Simulation summary

Q: What does r2SCAN+rVV10 give for a short-circuited RuAl(110)/Hf0.5Zr0.5O2(001)/RuAl(110) capacitor with a ferroelectric Pca2_1 film (8 cation planes thick, ordered alloy, CsCl-type RuAl strained to fit the film, abrupt single-domain model, polarization counted from cubic fluorite, with 1/2 O removed for each outermost cation at its top interface, polarized away from the top interface) (remark: the same calculation in HSE06 missed its lab check)?
A: The electron barrier (interface that the polarization points away from) is 1.42 eV, the electron barrier (interface that the polarization points toward) is 1.78 eV, the hole barrier (interface that the polarization points away from) is 3.20 eV and the hole barrier (interface that the polarization points toward) is 2.84 eV.

Q: What does HSE06 on r2SCAN geometries give for an additional ruthenium atom in the amorphous Y2O3 matrix (mean of per-cell minimum-energy sites) (remark: not checked against measurements; a learned potential made the glass; charge or spin leaves the guest in some cells; an electronic state is unsure)?
A: The transition level above valence band (0/-1) is 4.53 eV.

Q: What does r2SCAN + transition-state theory with a kT/h prefactor give for an O vacancy near the interface of amorphous HfO2 on amorphous SiO2 (model 2) (5.4 Å into the amorphous HfO2 from interface 1, total charge 0, reaction: among the atoms of the O vacancy + H2, a step that breaks Hf-H, Hf-H, Hf-H and Hf-O and forms Hf-H, Hf-H, Hf-O, Hf-H and Hf-O) (remark: one path at one site in one model; a more direct path may be much lower; not checked against measurements)?
A: The log10 of the zero-point-corrected forward rate per second (at 125 °C) is -1.6, the log10 of the zero-point-corrected forward rate per second (at 400 °C) is 4.6, the log10 of the zero-point-corrected reverse rate per second (at 125 °C) is -1.6 and the log10 of the zero-point-corrected reverse rate per second (at 400 °C) is 4.5.

Q: What does r2SCAN with HSE06 band edges give for substitutional Ce on the Mg site in MgZnO2 (Pmc2_1) (alloy with an ordered atomic arrangement) (remark: an unsure finite-size correction; not checked against measurements)?
A: The zero phonon line (hole capture at charge +1) is 2.10 eV, the relaxation energy (hole capture at charge +1) is 0.76 eV, the mean phonon energy (hole capture at charge +1) is 64 meV, the lower bound on the Huang Rhys factor (hole capture at charge +1) is 11.9, the classical barrier to nonradiative capture (hole capture at charge +1) is 0.58 eV and the emission width at 300 K (hole capture at charge +1) is 0.57 eV.

Task: estimate the r2SCAN result for the complex formed by substitutional Si on the Ga site and substitutional Sc on the Ga site in wurtzite gallium nitride (charge +1, C1 symmetry, local vibrational mode: the 2nd highest of 7, mainly a stretch of N-Si).
Answer: isotope shift of the harmonic wavenumber (³⁰Si in place of ²⁸Si at the defect's Si) -5.5 cm-1 and isotope shift of the harmonic wavenumber (¹⁵N in place of ¹⁴N at an N 1.77 Å from the defect's Si) -13.5 cm-1

Task: estimate the rev-vdW-DF2 result for the reaction Mo(cyclo[C(CH2)CHCHCHCHCH])(PhMe)* → Mo(PhMe)* + cyclo[C(CH2)CHCHCHCHCH]* on Mo(110) precovered with 9.1 O per nm² (1.75 nm² cell) (remark: the saddle has no imaginary mode on a rigid slab; the saddle is mainly another motion than the bond's breaking).
Answer: Mo-C distance in the transition state (breaking bond) 2.70 Å, net Bader charge on the adsorbate in the transition state -0.40 e and zero-point correction to the forward barrier -0.06 eV

Q: What does r2SCAN+rVV10 give for the 8-cation-layer free-standing (100) slab of NaCl-type ZnO (Fm-3m) (2×2 in-plane cell, uptake of 4 H2O per face per 36 Å²) (remark: not checked against measurements; sensitive to the arrangement of H)?
A: The magnitude of the difference between its faces' vacuum levels is 0.01 eV and the change in ionisation energy from the bare film (from the bulk band edge, mean of both faces) is 0.52 eV.

Q: What does r2SCAN+rVV10 give for the reaction 1/2 F2(g) → F(surface) on initially unpassivated ruthenium (10-10) surface with fluorine adsorbed to an areal density of 17.4 atoms/nm² (0.92 nm² supercell) (remark: this method missed its lab check; a rebuilt layer, which a real surface needn't reach; its electronic state is in doubt; r2SCAN+rVV10's magnetism here may be an artefact)?
A: The mean reaction energy (from zero up to this coverage) is -3.01 eV and the mean reaction energy (from 13.1 per nm² up to this coverage) is -2.27 eV.